Compound  Symmetry  Case  Theory  Result  observed
La3Y2Al3O12  Ia-3d  face: (0 0 1)  r2SCAN meta-GGA  (001) surface energy (lowest-energy termination) 1.25 J/m^2  -
NaAlTiO4  Pmmn  -  a learned potential, on a structure that the potential relaxed and DFT didn't  mean atomic volume of the structure optimised with a machine-learned potential and not with DFT 11.46 Å^3/atom; MLIP formation energy (MLIP-relaxed structure, no DFT relaxation) -3.039 eV/atom; MLIP energy above competing phases (MLIP-relaxed structure, no DFT relaxation) 66 meV/atom  -
Zn2Ti3O8  Pmn2_1  -  r2SCAN meta-GGA  D_calc 4.80 g/cc; cohesive energy 5.83 eV/atom  ZnTi1.5O4 (alloy, spinel, Fd-3m): density 4.52 g/cm³ (X-ray density)
Y5Ge4Se14  C2/m  -  r2SCAN meta-GGA  elastic shear modulus 10 GPa; E-modulus 26 GPa  -
SrV11As8O35  P4  -  r²SCAN+U  volume per atom 13.8 Å^3/atom  -
Co2MnAl(210) surface  Fm-3m  -  r2SCAN meta-GGA  work function Φ 4.34 eV  -
ThHfO4  P-4m2  -  r2SCAN meta-GGA  D_calc 10.35 g/cc; E_hull (compound itself excluded from the hull) 164 meV/atom; cohesive energy 7.78 eV/atom  -
BaHgSe2(112) surface  Pnma  -  r²SCAN+rVV10  surface energy γ 0.55 J/m^2  -
Ga4SnS7  Pc  -  HSE06 hybrid DFT  calculated energy gap 3.24 eV  band gap 3.1 eV (monoclinic)
La3BiO6  R-3  -  r2SCAN meta-GGA  calculated energy gap 3.12 eV  -
CuNbS3  Pnma  -  r2SCAN meta-GGA  bulk modulus B 23 GPa  -
SmZr2N3  C2/m  -  RPBE  ΔE_H (RPBE) -0.32 eV  -
BaCd4Al12Se9S12  Pmn2_1  -  r²SCAN+rVV10  D_calc 3.66 g/cc; E_hull (compound itself excluded from the hull) 45 meV/atom; cohesive energy 4.11 eV/atom  -
Fe3NiAl4  P4/mmm  (101) surface  r2SCAN meta-GGA  surface energy γ 2.16 J/m^2  -
MgCd2ZnO4(110) surface  Imma  -  r2SCAN meta-GGA  surface energy γ 0.79 J/m^2  -
Bi6TiF22  P-1  -  r2SCAN meta-GGA  magnetization M 0.00 Bohr magnetons per atom  -